Computed values

HSE predicts that Na on the C site in zinc-blende carborundum has a Na–Si nearest-neighbour bond length for charge 0 of 2.35 Å and an off-center displacement of Na (charge state 0) of 0.95 Å.